Q: What does r²SCAN+D4 give for a neutral In-on-Al antisite (site 2 of 5) in In2Al5As5Sb2 in Cm (42-atom cell)?
A: The calculated widest gap near the Fermi level is 0.693 eV and the calculated gap between filled and empty levels is 0.693 eV.

Task: estimate the HSE06 result for the (11-20) surface plane of Sc4Pt3Ga in R-3m, No. 166 (film 4.6 angstroms in thickness) (remark: doubtful: it includes the strain energy of another functional's geometry).
Answer: surface energy 1.23 J/m²

Q: What does PET-MAD-S 1.6 (machine-learned potential) give for Zn substituting for In in Pd5In2Ge in Pbam (1 in 8)?
A: The substitution energy is 0.19 eV.

Q: What does HSE06 give for Bi_Ge in GeSb4Se4 in P-3m1, No. 164 (1 in every 4 substituted)?
A: The calculated gap between filled and empty levels is 0.000 eV.

Q: What does HSE06 give for Cs2Ca2H2ClF3 in Fmmm, No. 69?
A: The bulk modulus is 34 GPa.

Task: estimate the vdW-DF-cx result for As_Si in pyrite-type SiN2 (1 in every 8 substituted) (remark: doubtful: it includes the strain energy of another functional's geometry).
Answer: substitution energy 6.13 eV

Task: estimate the PBEsol result for Co_Ru in ScHfRuNi in F-43m, No. 216 (1 in every 8 substituted).
Answer: density of states within about 0.4 eV of the Fermi level 0.681 states/eV per atom

Q: What does r2SCAN give for Fr2MoAgBr6 in Fm-3m, No. 225?
A: The lattice constant a is 10.98 Å.

Q: What does N12 give for the (010) surface plane of CaMgNi2In4 in Amm2, No. 38 (film 8.4 angstroms in thickness) (remark: doubtful: it includes the strain energy of another functional's geometry)?
A: The surface energy is 1.07 J/m².

Task: estimate the LDA result for BaIrIn4 in Pmma.
Answer: density of states within about 0.4 eV of the Fermi level 0.383 states/eV per atom

Task: estimate the PBEsol result for RbK2I3 in P-3m1.
Answer: bulk modulus 12 GPa

Task: estimate the LDA result for Zr6FeGa2 in P-62m, No. 189 (remark: doubtful: the average over energy may be far from the value at the Fermi level itself, and can even change the other way).
Answer: density of states within about 0.4 eV of the Fermi level 1.111 states/eV per atom

Task: estimate the MS-B86bl result for Pb substituting for Fe in L12 FePd3 in Pm-3m (1 in 8) (remark: doubtful).
Answer: net spin moment of the cell 31.74 μB

Q: What does PBEsol give for Si_Ge^{0} in Ti3TaGe2Si6 in C222, No. 21 (24 atoms per supercell)?
A: The density of states within about 0.4 eV of the Fermi level is 0.284 states/eV per atom.

Q: What does r2SCAN give for the (010) surface plane of ordered In1.5Al0.5NAs in Cm, No. 8 (film 3.6 angstroms in thickness)?
A: The ionization potential is 5.50 eV.

Task: estimate the SevenNet-l3i5 (machine-learned potential) result for the (010) surface of Ni4GeSi3 in Pmn21 (10.4 Å film).
Answer: surface energy 1.95 J/m²

Q: What does N12 give for Te_Se^{0} in a sheet of ordered WSe0.5Te1.5 (36 atoms per supercell)?
A: The density of states within about 0.4 eV of the Fermi level is 0.230 states/eV per atom.

Task: estimate the r²SCAN+rVV10 result for Cl substituting for F (next to 1 Ca and 2 V) in CaVF4 in I41md (1 in 16).
Answer: net spin moment of the cell 12 μB and largest spin moment on one atom 2.429 μB

Q: What does SevenNet-l3i5 (machine-learned potential) give for BiGaTeO6 in P312, No. 149?
A: The bulk modulus is 127 GPa.

Task: estimate the PBEsol result for Cd_Zn in ordered Zn2Sn0.5Ge0.5O4 in I-4m2, No. 119 (1 in every 8 substituted).
Answer: substitution energy 1.07 eV

Q: What does DD-r²SCANH give for Pb_Mg in cubic Mg3N2 (1 in every 24 substituted)?
A: The calculated widest gap near the Fermi level is 1.959 eV and the calculated gap between filled and empty levels is 1.959 eV.
Experimentally, undoped Mg3N2 (anti-bixbyite, Ia-3) has a band gap of 2.8 eV.

Q: What does r2SCAN give for the (100) surface plane of Au2Cu2SnSb in I4mm, No. 107 (film 4.2 angstroms in thickness)?
A: The mean distance to the nearest neighbour is 2.536 Å, the distance between the film's outermost nuclei is 5.418 Å and the shortest distance between two atoms is 2.486 Å.

Q: What does LDA+SOC give for InAlSe3 in R3m, No. 160 (remark: doubtful: it includes the strain energy of another functional's geometry)?
A: The formation energy is -0.61 eV per atom.

Task: estimate the r2SCAN result for Ta_Ti (site 2 of 3) in Ti10Ge7 in P-31m, No. 162 (1 in every 20 substituted).
Answer: lattice constant a 7.675 Å, lattice constant c 5.314 Å, mean distance from the doped site to its 8 nearest neighbours 2.728 Å and change in volume per atom 0.166 %